DFT results

Calculations on a Ga atom (bonded to 6 O; 3.63 Å from the defect) at an O vacancy (charge 0; the missing O was bonded to 1 In and 3 Ga; nearest metals Ga at 1.3 Å, In at 2.2 Å, Ga at 2.4 Å, Ga at 3.0 Å and In at 3.5 Å) in indium gallium oxide (amorphous, 1 In per 5 Ga) with HSE06 on r²SCAN geometries (remark: such values missed their lab check; a learned potential made the glass) yield a ⁷¹Ga C_Q of -11.0 MHz.

With LAK on r²SCAN geometries, we obtain for an O atom (bonded to 4 Ga; 3.17 Å from the defect) at an O vacancy holding one H (charge -1; as H on metal; the missing O was bonded to 3 Ga; nearest metals Ga at 1.7 Å, Ga at 1.9 Å, Ga at 2.3 Å, Ga at 3.4 Å and Ga at 3.6 Å) in Ga2O3 with an amorphous structure (remark: such values missed their lab check; a learned potential made the glass; metals trap two of the electrons, and in HSE06 such forms are almost never as stable as charge +1) a ¹⁷O quadrupolar coupling constant C_Q of 1.71 MHz.

Calculations on Mg/Hf co-doped rocksalt Al0.67Sc0.33N with 2.08% Mg and 2.08% Hf on the cation sites (stress-free, one quasi-random Al30Sc16HfMgN48 cell) with r²SCAN+rVV10 (remark: not checked against measurements) yield a unit-cell parameter a of 4.231 Å.

Calculations on BiCl3 adsorbed on α-cristobalite SiO2(101) with 4.9 single silanols per nm² (coverage 0.61 per nm², intact) with ωB97M-V//r²SCAN+rVV10 (remark: the same calculation in r2SCAN+rVV10 missed its lab check) yield a binding energy to the surface (negative if bound) of -1.00 eV.